{"formula": "BiCuTe3", "sg": "Cmc2_1, No. 36", "xc": "GGA-PBEsol", "V/N [Å^3/atom]": 31.3}
{"formula": "AlGa2P2Sb", "sg": "Cm, No. 8", "xc": "GGA-PBEsol", "Voigt–Reuss–Hill shear modulus [GPa]": 42.09, "Hill-averaged Young's modulus [GPa]": 105.8, "VRH Poisson's ratio": 0.257, "Vickers hardness predicted by an empirical model [GPa]": 6.356, "polycrystalline longitudinal elastic wave velocity vl [km/s]": 5.491}
{"formula": "MoNi2", "sg": "Cmcm", "case": "(001) surface, 4.2 Å film", "xc": "SevenNet-0 (machine-learned potential)", "specific surface energy [J m-2]": 1.80}
{"formula": "spinel In2CdO4", "sg": "Fd-3m, No. 227", "case": "cobalt substituting for indium, 25% Co", "xc": "HISS", "theoretical largest energy gap near the Fermi level [eV]": 3.871, "theoretical highest occupied to lowest unoccupied eigenvalue gap [eV]": 3.871}